Simulation summary

Formula  Symmetry  System  Theory  Remark  Bulk modulus B [GPa]  expt.
cubic Mg₂NSc₆  Fm-3m, cubic  -  PBEsol  -  65  -
monoclinic Ni₄Pt₅  C2/m, monoclinic  -  PET-OMat-S (machine-learned potential)  -  215  -
tetragonal Ge₂NbW₂  P4/mbm, tetragonal  -  PBEsol  -  217  -
tetragonal O₄Sn₂Ti  P4₂/mbc, tetragonal  -  MACE-MPA-0 (machine-learned potential)  doubtful: the cell is unstable against strain in DFT  59  -
tetragonal Cs₃FO₄S  I4/mcm, tetragonal  -  SevenNet-0 (machine-learned potential)  -  22  -
rhombohedral Ag₄Pt  R-3m, rhombohedral  -  PBEsol  -  148  -
tetragonal FeIr₄La₂Pb₃  P-4m2, tetragonal  -  PBEsol  -  128  -
cubic AlCu  Pm-3m, cubic  cell parameters taken from NiAl  PET-OMat-S (machine-learned potential)  -  186  -
cubic CoFeGaZr  F-43m, cubic  -  optPBE-vdW  -  170  -
tetragonal Ce₂LaOSn  P4/mmm, tetragonal  -  r²SCAN  doubtful  69  -
tetragonal Fe₂TiZn  P4/mmm, tetragonal  -  SevenNet-0 (machine-learned potential)  doubtful: it relaxed to a cell whose proportions differ from the given one's by over 8%  192  -
tetragonal Hf₅Mo₂  I4/mmm, tetragonal  -  SevenNet-l3i5 (machine-learned potential)  -  123  -
CsAlSe2  C2/c  on the lattice of CsGaSe2  PBEsol  -  14  -
tetragonal MnNbZn₆  P4/mmm, tetragonal  -  SevenNet-l3i5 (machine-learned potential)  -  105  -
tetragonal Al₄As₃InSb₂  I-4m2, tetragonal  -  r²SCAN  -  63  -
orthorhombic Mo₆Ta  Fmmm, orthorhombic  -  EAM (force field)  -  254  -
triclinic Au₂ClF₃  P-1, triclinic  -  rVV10  -  29  -
rhombohedral F₆GaTl  R-3, rhombohedral  -  vdW-DF-cx  -  42  -
trigonal Mo₂S₈Ti  P-3m1, trigonal  -  GFN1-xTB (tight binding)  -  33  -
orthorhombic Mn₂Ni₆PdPt₅Ru₂  Fmm2, orthorhombic  -  PET-OMat-S (machine-learned potential)  -  175  -
tetragonal GaHgVZn  I4/mmm, tetragonal  -  PBEsol  -  127  -
Pd4NiAgSn2  Pmmm  -  SevenNet-0 (machine-learned potential)  -  136  -
monoclinic AuCdKS₂  P2/c, monoclinic  cell parameters taken from KAuCdSe₂  r²SCAN  -  14  -
hexagonal Co₇V  P-6m2, hexagonal  -  r²SCAN  doubtful  213  -
rhombohedral Al₄CuGe₂Y  R-3m, rhombohedral  -  r²SCAN  -  90  -
K2Se5  C2/m  -  PBEsol  -  22  -
monoclinic In₄O₈Si  C2/m, monoclinic  -  SevenNet-0 (machine-learned potential)  -  101  -
rhombohedral PoSe₂  R-3m, rhombohedral  -  r2SCAN+rVV10  -  29  -
RhPd8  I4/mmm  -  GFN1-xTB (tight binding)  -  150  -
Pb2SBr2  R-3m  -  BEEF-vdW  -  17  -
tetragonal Cd₂PbSb₄Si  I-42m, tetragonal  -  PET-OMat-S (machine-learned potential)  -  37  -
body-centered cubic vanadium  -  -  PBEsol  -  198  bulk modulus 161.9 GPa (isothermal)